Relaxed structures from a DFT study of interstitial H in amorphous In-W oxide (In:W = 5:1)

They can include metastable forms and reference structures, such as a clean host or a free molecule. Learned potentials proposed many of the starting structures, and made any amorphous part.

A periodic cell (HIn50O105W10, charge +1), relaxed in r2SCAN:
166
Lattice="13.1291 0 0 0 13.1291 0 0 0 13.1291" pbc="T T T"
O 8.725 2.648 0.011
In 9.573 4.732 0.004
O 10.594 6.707 0.138
In 9.368 8.445 0.387
In 3.588 9.543 0.38
O 3.191 1.222 0.509
O 0.346 11.971 0.513
In 9.135 11.691 0.993
O 5.18 5.121 1.29
O 12.87 5.514 1.286
O 5.493 9.338 1.334
O 3.204 11.378 1.327
O 12.138 1.506 1.439
W 12.703 3.756 1.373
In 9.941 1.708 1.463
O 10.815 3.796 1.462
In 12.212 7.544 1.514
O 5.91 1.906 1.571
O 1.441 3.263 1.607
O 7.939 0.26 1.69
O 7.985 7.845 1.777
In 7.039 5.995 1.871
O 2.214 8.732 2.074
O 10.71 8.796 2.135
O 8.013 10.355 2.21
In 3.254 0.816 2.499
W 6.694 9.137 2.581
In 5.399 3.592 2.696
O 2.263 5.9 2.692
In 1.768 10.907 2.701
O 10.484 12.159 2.666
In 12.586 12.969 2.662
W 6.618 0.531 2.94
O 7.499 4.272 2.934
O 5.054 12.84 2.884
O 1.558 13.013 3.093
O 6.133 7.415 3.217
O 12.925 3.651 3.378
W 1.988 7.489 3.447
O 0.08 7.708 3.351
O 9.718 2.012 3.485
O 3.608 2.609 3.462
O 12.939 11.013 3.497
In 1.967 3.923 3.605
In 10.966 10.183 3.593
O 6.507 1.972 4.023
O 5.953 10.059 3.98
O 4.855 4.821 4.229
O 7.508 12.648 4.229
O 3.584 7.651 4.361
In 11.508 2.712 4.549
O 2.083 9.771 4.514
O 11.835 0.594 4.635
In 8.198 3.257 4.648
In 9.681 0.09 4.66
O 8.18 8.732 4.74
In 5.431 6.676 4.997
O 9.609 11.097 5.047
O 10.345 7.047 5.08
O 1.337 6.811 5.178
In 7.457 10.772 5.243
O 10.098 4.045 5.463
O 7.672 6.121 5.48
O 11.912 9.36 5.47
In 12.48 7.354 5.629
In 0.546 10.623 5.613
In 4.539 3.41 5.728
O 2.433 4 5.688
In 3.72 9.454 5.764
O 8.856 1.621 5.88
W 8.842 7.555 5.893
O 4.198 1.294 6.041
O 1.688 12.591 5.97
O 4.071 11.558 6.07
O 5.456 8.467 6.199
O 12.643 2.579 6.329
O 6.575 3.352 6.373
O 12.222 5.363 6.377
In 13.053 0.55 6.5
O 4.759 5.537 6.742
In 2.698 6.06 6.653
O 12.378 11.726 6.756
W 3.328 13.055 6.77
In 10.574 10.667 6.897
W 10.692 4.769 7.102
O 9.522 8.818 7.123
O 2.81 8.088 7.155
O 7.128 10.577 7.229
In 6.883 5.282 7.34
In 1.108 3.349 7.379
O 9.597 12.532 7.49
O 1.919 1.373 7.626
In 7.776 1.972 7.592
O 10.074 6.359 7.618
O 7.659 7.337 7.64
O 1.395 10.203 7.602
O 8.689 4.153 7.72
O 0.16 7.768 7.737
O 1.456 5.214 8.016
In 6.22 8.892 8.041
O 6.813 0.355 8.385
O 11.214 3.855 8.546
O 3.88 12.795 8.456
O 12.554 0.444 8.614
W 1.518 8.569 8.559
In 7.985 11.792 8.715
O 11.115 10.414 8.866
In 10.559 0.56 9.01
In 12.968 11.29 8.962
In 9.272 7.962 9.125
O 3.509 9.423 9.238
O 6.234 5.116 9.273
O 9.041 2.028 9.417
O 5.357 2.432 9.403
O 3.513 4.339 9.603
In 1.234 1.03 9.659
O 0.801 3.086 9.673
O 2.291 7.202 9.715
In 8.991 4.216 9.792
O 1.508 12.145 9.753
O 8.309 9.847 9.893
O 6.083 8.27 9.985
O 0.649 9.375 9.995
O 6.205 11.267 9.967
In 5.582 0.342 10.076
In 1.631 5.199 10.118
In 3.333 11.229 10.091
W 5.118 4.002 10.224
O 8.693 6.255 10.172
O 9.364 12.45 10.308
H 7.262 2.651 10.619
In 12.115 3.456 10.69
O 12.803 5.512 10.675
In 4.068 7.945 10.669
O 10.587 8.391 10.676
In 10.286 10.549 10.818
O 11.286 1.476 10.987
O 7.267 3.568 10.965
O 12.166 11.57 11.171
O 3.958 12.841 11.208
O 10.358 4.303 11.314
O 5.043 5.978 11.305
In 7.034 6.614 11.279
W 6.781 10.038 11.318
O 6.977 0.973 11.536
In 9.084 1.088 11.504
In 11.84 7.047 11.509
O 1.137 1.01 11.815
O 5.047 9.781 11.838
O 4.847 3.391 11.977
O 2.357 10.552 12.014
O 2.281 4.657 12.137
O 7.627 8.501 12.112
In 0.301 10.22 12.138
In 12.263 0.227 12.468
O 7.442 11.166 12.475
In 2.061 2.709 12.749
O 12.928 3.328 12.747
O 3.385 7.677 12.651
O 12.901 8.345 12.83
In 2.457 12.589 12.78
In 6.587 2.513 12.874
O 10.033 10.28 12.887
In 3.833 5.679 13.024
O 10.139 0.154 13.122
O 7.719 5.589 13.054

A periodic cell (HIn50O105W10, charge +1), relaxed in HSE06:
166
Lattice="13.1291 0 0 0 13.1291 0 0 0 13.1291" pbc="T T T"
O 10.235 0.246 0.055
O 10.524 6.739 0.126
In 9.354 8.498 0.425
In 3.571 9.545 0.367
O 3.126 1.25 0.524
O 0.281 12.397 0.67
In 9.203 11.735 1.019
O 5.142 5.194 1.323
O 12.789 5.506 1.286
O 5.466 9.337 1.343
O 3.151 11.369 1.3
In 9.903 1.793 1.498
W 12.627 3.755 1.495
O 10.727 3.883 1.453
In 12.194 7.518 1.517
O 5.949 1.942 1.558
O 7.945 0.266 1.663
O 1.378 3.271 1.669
O 7.974 7.836 1.764
In 7.031 5.996 1.879
O 12.033 1.827 2.05
O 2.26 8.752 2.104
O 10.748 8.825 2.122
O 8.021 10.33 2.119
In 3.245 0.877 2.51
W 6.698 9.146 2.546
In 12.639 12.994 2.635
In 5.406 3.622 2.669
O 2.289 5.938 2.683
O 10.531 12.141 2.663
In 1.854 10.948 2.793
O 5.054 12.88 2.826
W 6.624 0.535 2.913
O 7.497 4.28 2.943
O 6.165 7.444 3.229
O 1.623 13.03 3.192
O 0.113 7.705 3.328
O 3.614 2.67 3.436
W 2.014 7.508 3.445
O 9.637 1.998 3.512
O 12.932 3.907 3.465
O 12.995 11.032 3.498
In 1.973 3.987 3.606
In 11.025 10.206 3.587
O 6.024 10.078 3.95
O 6.495 1.952 4.002
O 4.911 4.83 4.232
O 7.504 12.631 4.176
In 11.564 2.656 4.415
O 3.592 7.656 4.38
O 2.107 9.776 4.548
In 9.669 0.097 4.669
O 11.794 0.555 4.666
In 8.186 3.224 4.654
O 8.225 8.725 4.801
In 5.448 6.697 4.993
O 9.63 11.107 5.039
O 10.362 7.025 5.058
O 1.357 6.82 5.172
In 7.497 10.77 5.233
O 11.928 9.34 5.436
O 10.136 3.95 5.454
O 7.695 6.121 5.497
In 12.491 7.329 5.57
In 0.536 10.608 5.608
In 4.554 3.404 5.69
O 2.47 4.011 5.67
In 3.725 9.461 5.8
O 8.786 1.575 5.89
W 8.884 7.521 5.909
O 4.165 1.291 6.033
O 1.661 12.586 6.039
O 4.038 11.568 6.084
O 12.707 2.563 6.231
O 5.463 8.498 6.2
O 6.558 3.337 6.374
O 12.218 5.366 6.383
In 13.014 0.538 6.477
In 2.719 6.039 6.629
O 4.781 5.57 6.721
O 12.364 11.698 6.744
W 3.309 13.066 6.785
In 10.555 10.656 6.898
W 10.699 4.728 7.051
O 9.579 8.779 7.145
O 2.85 8.063 7.172
O 7.173 10.589 7.215
In 1.111 3.342 7.335
In 6.885 5.266 7.329
O 10.014 6.298 7.543
O 9.583 12.505 7.512
O 1.942 1.399 7.637
In 7.768 1.969 7.606
O 7.676 7.334 7.639
O 1.382 10.152 7.573
O 8.665 4.108 7.718
O 0.204 7.715 7.691
O 1.518 5.171 8.008
In 6.29 8.898 8.015
O 6.824 0.374 8.448
O 11.203 3.841 8.502
W 1.54 8.511 8.516
O 3.865 12.795 8.459
O 12.537 0.441 8.579
In 7.982 11.8 8.733
O 11.119 10.469 8.867
In 12.987 11.267 8.88
In 10.549 0.541 8.992
In 9.27 7.935 9.12
O 6.22 5.073 9.248
O 3.426 9.426 9.288
O 9.067 2.006 9.427
O 5.296 2.394 9.492
In 1.224 1.042 9.615
O 0.762 3.087 9.665
O 3.528 4.346 9.665
O 2.271 7.182 9.711
O 1.471 12.145 9.713
In 9.014 4.201 9.767
O 6.065 8.295 9.95
O 0.61 9.327 9.915
O 8.316 9.836 9.883
O 6.214 11.256 9.953
In 5.581 0.313 10.126
In 1.627 5.164 10.112
In 3.282 11.244 10.092
W 5.135 3.993 10.243
O 8.676 6.239 10.165
O 9.402 12.443 10.339
H 7.293 2.619 10.577
O 10.64 8.363 10.606
O 12.822 5.464 10.732
In 4.067 7.942 10.652
In 12.13 3.431 10.756
In 10.279 10.51 10.8
O 7.297 3.534 10.909
O 11.303 1.45 10.959
O 12.205 11.435 11.228
O 3.951 12.792 11.237
O 10.375 4.339 11.296
O 5.053 6.019 11.283
In 7.038 6.626 11.289
W 6.762 10.027 11.303
O 7.003 0.953 11.549
In 9.107 1.077 11.516
In 11.751 6.945 11.514
O 1.15 1.015 11.74
O 5.036 9.774 11.833
In 0.336 9.958 11.914
O 4.935 3.478 12.022
O 2.272 10.585 12.048
O 7.624 8.503 12.094
O 2.283 4.623 12.151
In 12.269 0.132 12.307
O 7.407 11.153 12.439
O 3.368 7.685 12.626
In 1.94 2.712 12.805
O 12.877 8.235 12.8
In 2.398 12.621 12.806
In 6.618 2.503 12.853
O 12.851 3.194 12.879
O 9.988 10.311 12.866
In 3.842 5.675 12.989
O 8.738 2.649 13.101
In 9.538 4.758 13.1
O 7.677 5.568 13.051

A periodic cell (HIn50O105W10, charge -1), relaxed in r2SCAN:
166
Lattice="13.1291 0 0 0 13.1291 0 0 0 13.1291" pbc="T T T"
O 8.772 2.676 0.029
In 9.703 4.697 0.015
O 8.089 5.976 0.1
O 10.767 6.674 0.06
In 9.335 8.248 0.258
In 3.557 9.563 0.333
O 0.38 12.003 0.466
O 3.29 1.169 0.586
In 9.162 11.635 0.977
O 5.352 5.096 1.157
W 12.768 3.725 1.277
O 12.963 5.484 1.251
O 5.457 9.429 1.31
O 3.199 11.365 1.326
O 12.145 1.464 1.381
In 9.938 1.677 1.503
O 1.477 3.213 1.508
O 10.873 3.776 1.539
In 12.238 7.51 1.474
O 6.03 1.927 1.563
O 8.006 0.235 1.715
O 7.929 8.037 1.789
In 7.125 6.063 1.944
O 2.297 8.698 2.108
O 10.682 8.692 2.104
O 7.859 10.539 2.369
O 10.613 11.996 2.484
In 3.285 0.791 2.575
W 6.626 9.211 2.577
In 5.465 3.614 2.657
O 2.307 5.883 2.695
In 1.783 10.906 2.718
In 12.563 12.94 2.667
W 6.68 0.572 2.937
O 5.135 12.841 2.88
O 7.558 4.318 2.956
O 1.556 13.011 3.119
O 6.083 7.454 3.194
O 12.97 3.6 3.333
O 0.113 7.662 3.32
O 3.648 2.634 3.443
W 1.998 7.468 3.453
In 11.001 10.14 3.516
O 12.98 10.968 3.524
O 9.688 1.965 3.557
In 1.947 3.878 3.575
O 6.515 2.018 4.022
O 5.803 10.008 4.074
O 4.907 4.838 4.181
O 7.543 12.75 4.309
O 3.58 7.602 4.437
In 11.52 2.725 4.499
O 2.154 9.787 4.521
O 11.791 0.566 4.634
In 8.208 3.283 4.681
O 8.164 8.72 4.698
In 9.665 0.145 5.039
In 5.462 6.667 4.987
O 9.651 11.09 4.981
O 10.326 6.98 5.066
In 7.505 10.804 5.106
O 1.325 6.844 5.209
O 7.659 6.111 5.442
O 10.103 4.055 5.482
O 11.932 9.288 5.457
In 3.939 9.525 5.547
O 2.444 4.038 5.649
In 12.442 7.267 5.633
In 0.569 10.554 5.627
In 4.515 3.436 5.678
W 8.833 7.545 5.848
O 4.202 1.304 6.034
O 8.782 1.742 6.034
O 1.716 12.54 6.015
O 4.112 11.588 6.107
O 12.744 2.546 6.222
O 5.447 8.387 6.307
O 6.519 3.388 6.394
O 12.226 5.285 6.401
In 13.07 0.524 6.452
In 2.742 6.162 6.644
O 4.755 5.554 6.717
O 12.376 11.703 6.708
In 10.598 10.607 6.831
W 3.336 13.082 6.8
O 9.533 8.771 7.085
O 7.223 10.593 7.111
W 10.673 4.721 7.155
O 2.763 8.216 7.244
In 1.127 3.383 7.319
In 6.86 5.298 7.336
O 9.649 12.578 7.343
O 1.953 1.375 7.622
O 7.736 7.278 7.604
In 7.595 2.037 7.688
O 10.217 6.347 7.738
O 1.188 10.134 7.695
O 8.688 4.221 7.774
O 0.022 7.636 7.784
O 1.571 5.22 8.009
In 6.451 8.912 8.021
O 6.786 0.288 8.364
H 3.655 9.295 8.401
O 11.234 3.657 8.464
O 3.894 12.805 8.487
O 12.532 0.444 8.566
W 1.336 8.483 8.589
In 8.019 11.785 8.638
O 11.057 10.402 8.832
In 10.52 0.674 8.933
In 12.89 11.336 8.961
In 9.342 7.883 9.131
O 6.215 5.092 9.252
O 3.396 9.493 9.32
O 5.593 2.437 9.386
O 8.917 2.053 9.457
In 1.197 1.065 9.646
O 0.77 3.113 9.597
O 3.556 4.248 9.678
O 2.273 7.204 9.734
O 1.47 12.161 9.732
O 8.254 9.78 9.79
In 8.713 4.177 9.912
O 5.986 8.251 9.893
O 6.172 11.223 9.895
In 5.684 0.338 10.142
In 1.667 5.145 10.114
O 0.521 9.26 10.052
In 3.332 11.372 10.123
O 8.629 6.258 10.177
O 9.359 12.456 10.205
W 5.191 3.941 10.279
In 12.06 3.493 10.596
O 12.811 5.535 10.579
In 4.074 7.845 10.685
O 10.583 8.393 10.712
In 10.25 10.554 10.803
O 11.284 1.476 10.916
O 10.278 4.255 11.244
W 6.731 9.97 11.243
O 12.129 11.584 11.156
O 7.036 4.047 11.326
O 4.99 5.955 11.348
O 4.012 12.919 11.257
In 7.025 6.432 11.399
In 9.085 1.103 11.491
In 12.006 7.145 11.455
O 7.011 0.921 11.635
O 1.222 1.088 11.81
O 4.986 9.733 11.767
O 4.672 3.183 11.961
O 7.55 8.439 12.033
O 2.366 10.603 11.959
O 2.258 4.7 12.17
In 0.296 10.285 12.153
O 7.385 11.095 12.402
In 12.266 0.301 12.469
In 2.38 2.705 12.689
O 12.812 3.347 12.659
O 3.334 7.688 12.661
In 6.611 2.564 12.818
O 9.92 10.173 12.849
In 2.449 12.623 12.82
O 13.01 8.388 12.852
O 10.124 0.138 13.083
In 3.796 5.716 13.109

A periodic cell (HIn50O105W10, charge -1), relaxed in HSE06:
166
Lattice="13.1291 0 0 0 13.1291 0 0 0 13.1291" pbc="T T T"
O 8.81 2.686 0.006
O 8.033 5.819 0.133
O 10.731 6.714 0.099
In 3.606 9.447 0.292
In 9.411 8.364 0.358
O 0.486 11.9 0.426
O 3.266 1.108 0.512
In 9.167 11.701 0.993
O 12.992 5.493 1.242
O 3.208 11.221 1.249
W 12.816 3.747 1.264
O 5.326 5.172 1.276
O 12.208 1.442 1.35
In 10.022 1.734 1.444
O 5.518 9.352 1.351
O 1.486 3.196 1.515
O 10.922 3.791 1.491
In 12.268 7.528 1.489
O 5.986 1.985 1.571
O 7.93 0.252 1.66
O 7.998 7.964 1.824
In 7.144 6.04 1.993
O 2.113 8.64 2.056
O 10.753 8.781 2.115
O 7.949 10.464 2.288
In 3.241 0.858 2.511
W 6.715 9.183 2.586
In 1.68 10.903 2.555
In 5.435 3.648 2.716
O 10.502 12.163 2.658
In 12.586 13.03 2.744
O 2.272 5.852 2.796
O 5.063 12.875 2.801
W 6.618 0.566 2.883
O 7.525 4.306 3.009
O 1.574 12.996 3.052
O 12.987 3.602 3.33
O 6.176 7.475 3.272
O 3.613 2.661 3.416
O 0.058 7.595 3.373
O 9.752 2.014 3.466
W 1.997 7.462 3.46
O 12.938 11.029 3.49
In 10.989 10.185 3.57
In 1.938 3.876 3.651
O 6.502 1.974 4.002
O 5.887 10.106 4.02
O 3.628 7.742 4.247
O 7.499 12.688 4.187
O 4.897 4.872 4.257
O 2.165 9.909 4.447
In 11.555 2.772 4.545
In 9.697 0.118 4.617
O 11.838 0.636 4.646
In 8.213 3.22 4.658
O 8.095 8.808 4.763
In 5.417 6.736 5.032
O 10.254 7.135 5.016
O 9.635 11.126 5.037
In 4.088 9.781 5.178
In 7.502 10.87 5.236
O 1.398 6.961 5.25
O 11.95 9.345 5.446
O 10.092 4.01 5.473
O 7.648 6.195 5.48
In 12.418 7.316 5.493
In 0.593 10.584 5.614
O 2.471 4.067 5.726
In 4.582 3.518 5.789
O 8.823 1.58 5.879
W 8.8 7.631 5.892
O 4.174 11.797 5.854
O 1.718 12.568 6.05
O 4.193 1.451 6.146
O 12.802 2.573 6.244
O 6.638 3.396 6.344
O 12.123 5.389 6.255
O 5.221 8.492 6.273
In 13.067 0.549 6.501
In 2.721 6.111 6.701
O 12.401 11.722 6.708
W 3.354 0.005 6.754
O 4.782 5.609 6.782
In 10.591 10.682 6.885
W 10.627 4.805 7.105
O 9.464 8.872 7.124
O 7.062 10.641 7.197
In 6.944 5.33 7.345
In 1.143 3.374 7.414
O 2.612 8.064 7.472
O 9.591 12.521 7.522
In 7.759 1.967 7.582
O 10.029 6.429 7.562
O 7.578 7.407 7.603
O 1.954 1.385 7.665
O 8.768 4.195 7.723
O 1.106 10.009 7.732
O 12.951 7.546 7.819
In 6.133 8.991 8.048
O 1.522 5.236 8.079
H 3.479 9.064 8.277
O 11.319 3.888 8.437
O 3.877 12.66 8.371
O 6.797 0.402 8.477
O 12.544 0.432 8.602
W 1.138 8.355 8.608
In 7.972 11.807 8.708
O 11.089 10.439 8.864
In 10.54 0.562 9.03
O 6.346 4.406 9.048
O 4.021 9.503 8.996
In 12.917 11.318 8.972
In 9.168 7.919 9.134
O 8.985 2.038 9.421
In 1.218 1.03 9.659
O 0.788 3.1 9.655
O 3.628 4.494 9.708
O 1.51 12.107 9.702
O 4.975 2.186 9.772
In 8.642 4.111 9.887
O 2.215 7.304 9.893
O 8.306 9.825 9.889
O 8.464 6.19 10.021
O 6.143 8.217 9.967
In 3.327 11.2 9.999
O 6.249 11.237 9.976
O 0.402 9.2 10.074
In 1.658 5.189 10.185
In 5.702 0.254 10.266
W 5.145 3.848 10.332
O 9.346 12.447 10.319
In 12.043 3.512 10.588
O 12.804 5.549 10.646
In 4.157 7.832 10.639
O 10.503 8.347 10.672
In 10.277 10.535 10.819
O 11.295 1.485 10.952
O 10.245 4.303 11.191
O 5.132 5.939 11.215
O 12.162 11.572 11.177
O 4.003 12.693 11.209
O 6.991 3.964 11.314
W 6.802 9.938 11.288
In 9.098 1.107 11.517
In 7.108 6.463 11.485
In 11.941 7.159 11.451
O 7.03 0.934 11.698
O 1.233 1.026 11.792
O 5.055 9.672 11.767
O 2.411 10.436 11.857
O 4.655 3.372 12.146
O 7.659 8.434 12.112
In 0.341 10.232 12.116
O 2.252 4.666 12.189
In 12.317 0.254 12.471
O 7.392 11.053 12.472
O 3.516 7.573 12.643
In 2.321 2.665 12.689
O 12.838 3.362 12.658
In 2.521 12.509 12.747
O 12.954 8.379 12.843
In 6.638 2.583 12.863
O 9.977 10.251 12.886
In 3.947 5.559 12.966
O 10.165 0.156 13.118
In 9.74 4.713 13.116

A periodic cell (HIn50O105W10, charge -1), relaxed in r2SCAN:
166
Lattice="13.1291 0 0 0 13.1291 0 0 0 13.1291" pbc="T T T"
O 7.977 5.826 0.106
O 10.703 6.721 0.105
In 3.591 9.494 0.309
In 9.414 8.429 0.438
O 0.323 12.021 0.497
O 3.251 1.142 0.553
In 9.17 11.697 0.93
O 5.307 5.146 1.208
O 12.957 5.495 1.221
W 12.766 3.734 1.252
O 5.486 9.34 1.349
O 3.183 11.307 1.327
O 12.163 1.491 1.366
In 9.956 1.748 1.443
O 1.467 3.218 1.492
O 10.861 3.809 1.476
In 12.263 7.516 1.472
O 5.944 1.905 1.566
O 7.996 0.284 1.731
O 8.057 7.914 1.921
In 7.127 6.038 1.983
O 2.241 8.651 2.058
O 10.762 8.748 2.165
O 7.987 10.428 2.172
In 3.277 0.77 2.536
In 5.432 3.606 2.636
W 6.703 9.193 2.586
O 10.499 12.135 2.65
In 12.591 12.96 2.63
O 2.255 5.836 2.721
In 1.771 10.859 2.708
W 6.65 0.531 2.946
O 5.089 12.824 2.862
O 7.533 4.266 2.952
O 1.564 12.979 3.095
O 6.087 7.455 3.187
O 12.956 3.597 3.308
O 0.079 7.663 3.33
O 3.619 2.602 3.434
W 1.964 7.434 3.444
O 9.729 2.014 3.473
O 12.938 10.991 3.489
In 1.93 3.855 3.588
In 10.954 10.175 3.594
O 6.521 1.974 4.014
O 5.95 10.115 3.982
O 4.882 4.81 4.168
O 7.5 12.647 4.266
O 3.543 7.608 4.396
In 11.518 2.777 4.539
O 2.071 9.748 4.511
In 9.695 0.085 4.627
O 11.825 0.613 4.585
In 8.246 3.258 4.661
O 8.177 8.796 4.679
In 5.404 6.671 4.944
O 9.586 11.093 5.055
O 1.302 6.798 5.19
O 10.254 6.977 5.222
In 7.394 10.791 5.333
O 7.586 6.175 5.416
O 10.101 4.059 5.479
O 11.888 9.311 5.468
In 0.526 10.586 5.62
In 4.557 3.397 5.668
O 2.462 4.001 5.655
In 12.446 7.305 5.703
In 3.736 9.455 5.735
O 8.876 1.596 5.889
W 8.737 7.611 5.873
O 4.066 11.563 6.016
O 1.684 12.57 5.975
O 4.218 1.294 6.074
O 5.487 8.47 6.11
O 12.812 2.546 6.181
O 6.629 3.345 6.308
O 12.185 5.319 6.329
In 13.048 0.532 6.447
In 2.715 6.093 6.638
O 4.757 5.484 6.679
O 12.327 11.729 6.692
W 3.324 13.043 6.779
In 10.542 10.654 6.906
O 2.756 8.14 7.137
O 9.459 8.807 7.13
W 10.669 4.783 7.208
In 1.147 3.34 7.348
In 6.855 5.282 7.285
O 7.035 10.47 7.308
O 9.545 12.515 7.497
O 1.954 1.355 7.642
In 7.737 1.941 7.563
O 7.665 7.278 7.613
O 1.324 10.238 7.62
O 8.774 4.291 7.695
O 0.131 7.765 7.747
O 1.529 5.189 8.007
O 10.356 6.36 7.978
In 6.06 8.695 8.093
O 6.756 0.371 8.413
O 11.322 3.661 8.418
O 3.845 12.687 8.442
O 12.532 0.462 8.565
H 4.861 7.24 8.588
W 1.477 8.583 8.579
In 7.947 11.766 8.72
O 11.111 10.424 8.864
In 12.944 11.328 8.949
In 10.524 0.598 8.985
O 6.396 4.35 9.03
In 9.234 7.935 9.16
O 3.443 9.424 9.268
O 8.945 2.079 9.387
O 0.794 3.107 9.639
In 1.226 1.057 9.663
O 4.88 2.206 9.691
O 3.643 4.576 9.7
O 2.166 7.212 9.723
O 1.462 12.172 9.803
In 8.563 4.184 9.878
O 8.379 9.888 9.927
O 0.579 9.405 9.988
O 6.256 11.338 10.026
In 1.625 5.163 10.116
O 8.414 6.269 10.102
In 3.271 11.207 10.136
In 5.603 0.285 10.193
O 6.207 8.48 10.211
W 5.141 3.85 10.317
O 9.354 12.501 10.288
In 4.16 7.729 10.391
In 12.009 3.508 10.56
O 12.774 5.522 10.608
O 10.559 8.38 10.695
In 10.261 10.57 10.828
O 11.258 1.513 10.921
O 10.207 4.335 11.156
O 5.196 5.92 11.195
O 12.132 11.639 11.157
O 3.915 12.796 11.246
O 6.94 3.875 11.306
W 6.798 10.106 11.38
In 9.035 1.127 11.48
In 7.079 6.698 11.547
In 11.916 7.112 11.457
O 6.966 0.914 11.649
O 1.197 1.095 11.828
O 5.115 10.064 11.983
O 2.294 10.536 12.034
O 4.574 3.332 12.118
In 0.232 10.281 12.146
O 2.22 4.731 12.168
O 7.67 8.592 12.282
In 12.269 0.326 12.446
O 3.603 7.668 12.477
O 7.632 11.229 12.476
O 12.791 3.358 12.634
In 2.361 2.719 12.687
O 12.98 8.364 12.815
In 2.431 12.571 12.809
In 6.569 2.534 12.856
In 3.936 5.645 12.908
O 10.185 10.252 12.923
O 10.143 0.197 13.093
O 8.758 2.688 13.108
In 9.682 4.726 13.088

A periodic cell (HIn50O105W10, charge -1), relaxed in HSE06:
166
Lattice="13.1291 0 0 0 13.1291 0 0 0 13.1291" pbc="T T T"
O 7.958 5.79 0.115
O 10.688 6.741 0.079
In 3.603 9.5 0.299
O 3.232 1.145 0.543
In 9.404 8.443 0.46
O 0.319 12.059 0.473
In 9.182 11.697 0.922
W 12.752 3.731 1.244
O 5.273 5.176 1.235
O 12.928 5.484 1.227
O 3.158 11.291 1.313
O 12.16 1.495 1.367
In 9.966 1.759 1.426
O 10.85 3.812 1.45
In 12.245 7.51 1.449
O 5.484 9.339 1.369
O 1.445 3.223 1.477
O 5.969 1.927 1.561
O 7.985 0.268 1.726
O 8.051 7.893 1.918
In 7.117 6.03 1.99
O 2.372 8.634 2.112
O 8.002 10.394 2.127
O 10.77 8.747 2.17
In 3.277 0.8 2.523
In 5.435 3.615 2.629
W 6.713 9.186 2.575
O 10.52 12.116 2.639
In 12.611 12.958 2.611
O 2.243 5.838 2.75
In 1.825 10.875 2.761
O 5.082 12.853 2.838
W 6.65 0.528 2.933
O 7.534 4.272 2.966
O 1.583 12.988 3.083
O 6.099 7.463 3.198
O 0.132 7.707 3.243
O 12.946 3.587 3.297
O 3.607 2.632 3.388
O 9.736 2.011 3.452
W 1.963 7.437 3.45
O 12.967 10.997 3.479
In 1.913 3.856 3.57
In 10.993 10.171 3.591
O 6.532 1.959 3.999
O 6.012 10.119 3.97
O 4.945 4.795 4.189
O 7.496 12.637 4.237
In 11.521 2.774 4.532
O 3.497 7.548 4.503
O 2.081 9.764 4.539
In 9.704 0.082 4.571
O 11.823 0.622 4.561
In 8.244 3.235 4.65
O 8.207 8.789 4.718
In 5.402 6.684 4.946
O 9.606 11.104 5.045
O 1.233 6.833 5.192
O 10.252 6.963 5.253
In 7.427 10.795 5.329
O 7.581 6.195 5.445
O 10.096 4.022 5.49
O 11.902 9.294 5.461
O 2.462 4.011 5.621
In 0.516 10.575 5.632
In 4.556 3.417 5.679
In 12.425 7.304 5.811
In 3.702 9.448 5.801
O 8.858 1.562 5.854
W 8.75 7.607 5.903
O 4.018 11.572 6.03
O 1.658 12.586 5.997
O 4.179 1.308 6.062
O 5.462 8.486 6.123
O 12.818 2.538 6.17
O 6.624 3.315 6.329
In 13.018 0.529 6.434
O 12.164 5.304 6.351
In 2.698 6.118 6.592
O 4.747 5.496 6.67
O 12.305 11.73 6.655
W 3.298 13.061 6.778
In 10.527 10.672 6.909
O 9.481 8.801 7.15
W 10.647 4.768 7.21
O 2.723 8.141 7.172
In 1.156 3.343 7.317
In 6.845 5.262 7.27
O 7.063 10.465 7.296
In 7.744 1.882 7.542
O 9.523 12.509 7.519
O 7.676 7.275 7.63
O 1.274 10.216 7.632
O 1.949 1.375 7.65
O 8.76 4.293 7.696
O 0.122 7.746 7.813
O 1.586 5.168 7.992
O 10.34 6.341 7.969
In 6.102 8.69 8.083
O 6.758 0.346 8.421
O 11.295 3.664 8.419
O 3.818 12.703 8.428
O 12.508 0.456 8.543
H 4.84 7.281 8.585
W 1.467 8.574 8.626
In 7.945 11.751 8.733
O 11.11 10.474 8.856
In 12.944 11.327 8.941
In 10.513 0.576 8.994
O 6.38 4.45 9.06
In 9.242 7.922 9.174
O 3.376 9.432 9.305
O 8.943 2.065 9.363
In 1.181 1.077 9.646
O 0.76 3.121 9.62
O 4.965 2.223 9.692
O 3.638 4.538 9.748
O 2.16 7.204 9.741
O 1.437 12.199 9.786
In 8.556 4.179 9.866
O 8.391 9.877 9.933
O 0.574 9.405 10.008
O 6.273 11.329 10.041
In 1.621 5.152 10.104
O 8.449 6.267 10.137
In 3.229 11.232 10.121
In 5.616 0.277 10.204
O 6.205 8.493 10.195
W 5.159 3.86 10.33
O 9.358 12.495 10.3
In 4.168 7.744 10.384
In 12.001 3.517 10.561
O 12.781 5.527 10.632
O 10.613 8.393 10.638
In 10.269 10.563 10.823
O 11.266 1.508 10.916
O 10.192 4.301 11.152
O 5.208 5.931 11.209
O 12.131 11.627 11.168
O 3.927 12.78 11.237
O 6.959 3.857 11.295
W 6.81 10.094 11.38
In 9.044 1.121 11.477
In 11.927 7.13 11.453
O 6.983 0.903 11.646
In 7.092 6.684 11.553
O 1.206 1.115 11.804
O 5.149 10.047 12.005
O 2.289 10.557 12.034
O 4.607 3.334 12.121
O 2.245 4.721 12.163
In 0.236 10.294 12.156
O 7.679 8.573 12.268
In 12.267 0.326 12.43
O 3.605 7.679 12.463
O 7.64 11.206 12.47
O 12.773 3.367 12.636
In 2.36 2.724 12.685
In 6.583 2.516 12.842
O 12.97 8.383 12.816
In 2.431 12.578 12.802
In 3.941 5.661 12.899
O 10.17 10.242 12.914
O 10.147 0.2 13.097
O 8.764 2.673 13.097
In 9.672 4.726 13.068
